DFT results

According to r²SCAN, a La₂PdNiSb₂(112̄0) slab (No. 187) (4.5 Å thick layer) has a surface energy of 1.0 J/m².
At the GGA-PBEsol level, a neutral Ir vacancy in Ti₂IrCo₂PtAl₂ (No. 115) (32-atom host supercell) shows a mean outward shift of the defect site's first shell of neighbours of -0.106 Å and a largest shift of a host atom of 0.156 Å.
According to HSE, In substituting for Mg in MgZr3Ti2 (P4/mmm) (1 in 4) has a density of states within about 0.4 eV of the Fermi level of 0.799 states/eV per atom.
According to HSE, a Co₃Al₂Si(1 1 0) slab (No. 123) (5.9 Å thick layer) has a density of states within about 0.2 eV of the Fermi level of 0.224 states/eV per atom, a spin polarisation near the Fermi level of 38.79 % and a largest spin moment on one atom of 1.768 μB.
According to r²SCAN, Ni substituting for Co in TaCo2Al (Fm-3m) (1 in 16) has a lattice constant a of 5.928 Å, a mean distance from the doped site to its 8 nearest neighbours of 2.583 Å and a change in volume per atom of 0.316 %.
At the r²SCAN level, Mn substituting for W in BaW2O6 (C2/m) (1 in 8) shows a lattice constant a of 5.243 Å, a lattice constant b of 9.068 Å, a lattice constant c of 5.757 Å, a mean distance from the doped site to its 6 nearest neighbours of 2.165 Å and a change in volume per atom of 0.385 %.
According to optB86b-vdW, substitutional Bi on the Se site (next to 3 Cd and 1 Zn) in Cd₃Zn₅S₅Se₃ (No. 6) (site fraction 1/6) (remark: doubtful: it includes the strain energy of another functional's geometry) has a substitution energy of 2.5 eV.
According to GGA-PBEsol, the (0 0 1) surface plane of thallium triiodide (TlI₃) (No. 62) (4.8 Å thick layer) has a calculated band gap of 1.7 eV.